DFT results

cadmium germanium phosphide (R3m), on the lattice of CdSnP2 by GGA-PBEsol -> mean distance to the nearest neighbour 2.432 Å, mean distance from the Ge site to its 4 nearest neighbours 2.510 Å
γ-TiAl (P4/mmm), on the lattice of TiGa by r²SCAN -> mean distance to the nearest neighbour 2.793 Å, mean distance from the Al site to its 12 nearest neighbours 2.795 Å
Ca2V2O5 (Pbam), +2.4% uniaxial strain along [100], other dimensions held by GGA-PBE (remark: not the ground state) -> mean distance to the nearest neighbour 2.040 Å, shortest distance from O to its first shell of neighbours 1.937 Å, longest distance from O to its first shell of neighbours 1.976 Å
GeY2Sb2Te7 (P3m1), +3% biaxial strain in the (0001) plane, other dimensions held by rev-vdW-DF2 -> mean distance to the nearest neighbour 3.046 Å, shortest distance from Y to its first shell of neighbours 3.025 Å, longest distance from Y to its first shell of neighbours 3.199 Å
CdSn5O6 (Pmm2), -4.5% biaxial strain in the (001) plane, other dimensions held by PBE+D3(BJ) -> mean distance to the nearest neighbour 2.148 Å, shortest distance from O to its first shell of neighbours 2.106 Å, longest distance from O to its first shell of neighbours 2.642 Å
Pb2Hg2S3Se (P3m1), on the lattice of Pb2Cd2S3Se by GGA-PBEsol -> mean distance to the nearest neighbour 2.651 Å, mean distance from the Hg site to its 4 nearest neighbours 2.588 Å
beta-ThNi2P2, +2.25% biaxial strain in the (100) plane, other dimensions held by r²SCAN -> mean distance to the nearest neighbour 2.472 Å, shortest distance from P to its first shell of neighbours 2.291 Å, longest distance from P to its first shell of neighbours 2.410 Å
WS2, sheet, -1% biaxial strain in its plane by GGA-PBE -> mean distance to the nearest neighbour 2.413 Å, height between the outermost atoms 3.166 Å, shortest distance from S to its first shell of neighbours 2.413 Å, longest distance from S to its first shell of neighbours 2.413 Å